Computed values

With PET-OMat-S (machine-learned potential), we obtain for substitutional Nb on the Cu site (NbCu) in chalcopyrite-type CuPN2 (1-in-10 replacement) a substitutional energy of 2.58 eV.
With PET-OMAD-S (machine-learned potential), we obtain for the (110) face of Ni3Y2 (Cmce, orthorhombic) (thickness t = 6.6 Å) an E_surf of 1.51 J m-2.
Calculations on Cd4Mg2Se5Te (Cm, monoclinic) with HSE06 yield an average distance between Se and its 4 nearest neighbours of 2.648 Å.
Calculations on substitutional Fe on the Ni site (FeNi) (8-fold site) in Ni5Si3 (P6_3/mcm, hexagonal) (1-in-20 replacement) with optB88-vdW (remark: doubtful: it includes the strain energy of another functional's geometry) yield a substitutional energy of 0.16 eV.
With MVS, we obtain for the (010) face of PdIrSi2 (Pmc2_1, orthorhombic) (thickness t = 12.1 Å) an electronic DOS in a window of about ±0.2 eV centered on the Fermi energy of 0.189 states/eV per atom.
With r²SCAN, we obtain for the neutral La self-interstitial (La_i) in InAg2La5 (I4/mcm, tetragonal) (calculated in a cell of 32 atoms) (remark: doubtful: the result may have an error that comes from the set-up or the analysis) a max. displacement of host atoms of 3.833 Å.
With TASK, we obtain for Sn substituting for Sb in CaZnSbH (R3m) (25% Sn) a theoretical widest band gap in the vicinity of the Fermi level of 0.564 eV and a theoretical E_gap (HOMO-LUMO) of 0.000 eV.
Calculations on ordered Si0.5Sn0.5 (P-3m1, trigonal) with LDA yield a theoretical bandgap of 0.18 eV.
With HSE06+D3(BJ), we obtain for NbAsSe5 (P2_1/m, monoclinic) an electronic DOS in a window of about ±0.4 eV centered on the Fermi energy of 0.233 states/eV per atom.
Calculations on a neutral Mg vacancy in MgHgTe2 (P-4m2) (32-atom cell, from the pure elements) with r²SCAN (remark: doubtful) yield a ΔEf of 3.64 eV.
Calculations on substitutional Hg on the Al site (HgAl) (site 2 of 3) in Al3B5P5As3 (P3m1, trigonal) (1-in-9 replacement) with LDA (remark: doubtful: it includes the strain energy of another functional's geometry) yield a substitutional energy of 1.50 eV.
With r2SCAN+SOC, we obtain for the (100) face of TaGeSb (P4/nmm, tetragonal) (thickness t = 5.6 Å) a work function φ of 4.68 eV.
With rMS-RPBEl, we obtain for a neutral vacancy on the N sublattice (VN) (site 5 of 5) in Ga2B3N5 (Cm, monoclinic) (30-atom supercell, elemental reference states) (remark: doubtful: it includes the strain energy of another functional's geometry) a ΔEf of 4.22 eV.
With optB86b-vdW, we obtain for Ni3MnSe4 (P-43m, cubic) an electronic DOS in a window of about ±0.4 eV centered on the Fermi energy of 0.660 states/eV per atom.
With PET-MAD-S 1.6 (machine-learned potential), we obtain for Sc3InZn2N2 (Amm2) (remark: doubtful: the cell and its end members may not have kept one structure) a mixing energy relative to Sc2ZnN and In2ZnN in the Cmcm structure of -106.1 meV atom⁻¹.
Calculations on the (100) face of ZrNiGeAs (P4/nmm, tetragonal) (thickness t = 5.6 Å) with GAM (remark: doubtful: it includes the strain energy of another functional's geometry) yield an E_surf of 1.45 J m-2.